{"formula": "BaSr3O4", "sg": "Pm-3m", "xc": "DFT (r2SCAN)", "remark": "doubtful: it includes the strain energy of another functional's geometry", "mixing energy relative to BaO and SrO in the Fm-3m structure [meV/atom]": 50.36}
{"formula": "ordered Ba0.75Sr0.25O", "sg": "Pm-3m, cubic", "xc": "MACE-MPA-0 (machine-learned potential)", "remark": "doubtful: the cell and its end members may not have kept one structure", "mixing energy relative to BaO and SrO in the Fm-3m structure [meV/atom]": 34.47}